With PBEsol on HSE06 geometries, we obtain for a vacancy of Si in 4H-SiC [P63mc] (4H polytype, charge -3, spin 1/2, on the quasi-cubic site of Si, about Cs symmetry, nucleus: Si with 4 C at 1.84 to 1.90 Å, 1.84 Å from the atom with the most spin) (remark: a mean over unlike nuclei or directions; the isotropic part lacks core polarization) an isotropic ²⁹Si hyperfine coupling a of 19.9 MHz and an axial ²⁹Si hyperfine coupling b (A∥ = a + 2b) of 0.56 MHz. Calculations on Co on Si's site in diamond cubic Si [Fd-3m] (charge -2, spin 3/2, about Td symmetry, nucleus: Si with 4 Si at 2.35 to 2.36 Å, 3.84 Å from the atom with the most spin, mean of 12 alike) with DD-PBE0 on HSE06 geometries (remark: sensitive to the k-mesh; rough, as it's sensitive to the k-mesh; the isotropic part lacks core polarization) yield an isotropic ²⁹Si hyperfine coupling a of -5.45 MHz and an axial ²⁹Si hyperfine coupling b (A∥ = a + 2b) of -0.75 MHz. With PBEsol on HSE06 geometries, we obtain for As on N's site in β-Si3N4 [P63/m] (charge -3, spin 1/2, on the N site with 3 Si at a mean 1.74 Å, about C1 symmetry, nucleus: Si with 4 N at 1.75 to 1.79 Å, 2.63 Å from the atom with the most spin) (remark: this charge is never the stable one; the isotropic part lacks core polarization) an isotropic ²⁹Si hyperfine coupling a of -24.7 MHz and an axial ²⁹Si hyperfine coupling b (A∥ = a + 2b) of -3.04 MHz. With PBEsol on HSE06 geometries, we obtain for C on O's site next to C on Si's site in alpha-quartz SiO2 [P3221] (charge -1, spin 1/2, about C1 symmetry, nucleus: Si with 3 O at 1.63 to 1.66 Å and 1 C at 1.85 Å, 1.85 Å from the atom with the most spin) (remark: this charge is never the stable one; the isotropic part lacks core polarization) an isotropic ²⁹Si hyperfine coupling a of 40.5 MHz and an axial ²⁹Si hyperfine coupling b (A∥ = a + 2b) of -3.36 MHz.